The point defect Rh_Hf in monoclinic hafnia (net spin 1 μB at charge -4 and 0 μB at charge -5) was studied in HSE06 hybrid DFT (remark: one charge is never the lowest (negative U)), where its mass-weighted structural difference ΔQ = (Σ mi ΔR_i²)^½ between charge states -4 and -5 equals 5.05 amu^½ Å and its largest atomic displacement between the -4 and -5 charge states equals 0.37 Å.

Within HISS, the point defect C_O in low quartz (silicon dioxide) (net spin 1 μB at charge +1 and 2 μB at charge 0, in a metastable form at charge +1) (remark: one charge is never the lowest (negative U)) is found to have a mass-weighted structural difference ΔQ = (Σ mi ΔR_i²)^½ between charge states +1 and 0 of 2.10 amu^½ Å and a largest atomic displacement between the +1 and 0 charge states of 0.21 Å.

Zr on Si's site in beta-Si3N4 (P63/m) (net spin 0 μB at charge 0 and 1 μB at charge -1) was studied in HISS, where its mass-weighted structural difference ΔQ = (Σ mi ΔR_i²)^½ between charge states 0 and -1 equals 1.77 amu^½ Å and its largest atomic displacement between the 0 and -1 charge states equals 0.15 Å.

Within HISS, the F_C-V_Si associate in 4H-silicon carbide (on the hexagonal site of Si and the quasi-cubic site of C, net spin 1 μB at charge -2 and 0 μB at charge -3, in a metastable form at charge -3) is found to have a mass-weighted structural difference ΔQ = (Σ mi ΔR_i²)^½ between charge states -2 and -3 of 0.98 amu^½ Å and a largest atomic displacement between the -2 and -3 charge states of 0.10 Å.

Within r2SCAN meta-GGA, the point defect Au_Ga in wurtzite gallium(III) nitride (P6₃mc, no. 186) (net spin 1 μB at charge -1 and 0 μB at charge -2) is found to have a mass-weighted structural difference ΔQ = (Σ mi ΔR_i²)^½ between charge states -1 and -2 of 1.53 amu^½ Å and a largest atomic displacement between the -1 and -2 charge states of 0.08 Å.

The point defect Hᵢ in w-aluminum nitride (net spin 1 μB at charge 0 and 0 μB at charge -1) was studied in HSE06 hybrid DFT (remark: one charge is never the lowest (negative U)), where its mass-weighted structural difference ΔQ = (Σ mi ΔR_i²)^½ between charge states 0 and -1 equals 1.51 amu^½ Å and its largest atomic displacement between the 0 and -1 charge states equals 0.22 Å.

The point defect Ag_Si in diamond cubic silicon (net spin 2 μB at charge +1 and 1 μB at charge 0) was studied in HSE06 hybrid DFT (remark: the spin is unsure), where its mass-weighted structural difference ΔQ = (Σ mi ΔR_i²)^½ between charge states +1 and 0 equals 1.65 amu^½ Å and its largest atomic displacement between the +1 and 0 charge states equals 0.10 Å.

Within HSE06 hybrid DFT, the point defect Ga_Hf in monoclinic HZO (Pc, no. 7) (net spin 0 μB at charge -1 and 1 μB at charge -2) (remark: one charge is never the lowest (negative U)) is found to have a mass-weighted structural difference ΔQ = (Σ mi ΔR_i²)^½ between charge states -1 and -2 of 3.36 amu^½ Å and a largest atomic displacement between the -1 and -2 charge states of 0.46 Å.